Simulation summary

Compound & Symmetry & System & Method & Adsorption energy of intact H$_2$ (r²SCAN) [eV] \\
\hline
trigonal LaIr$_2$O$_6$ & P$\bar{3}$1m & (0001)-oriented surface & DFT-r2SCAN & -0.16 \\
orthorhombic Sc$_3$GeSe$_2$ & Immm & (010)-oriented surface & DFT-r2SCAN & -0.19 \\
monoclinic Sc$_6$Se$_5$S & C2/m & (10$\bar{1}$)-oriented surface & DFT-r2SCAN & -0.15 \\
tetragonal PdCuH & P4/nmm & (101)-oriented surface & DFT-r2SCAN & -0.15 \\